Calculated properties

perovskite CaFeO3 (Pnma) / r2SCAN (remark: the magnetic order is undecided) / size of the spin polarisation at Fermi level 2 %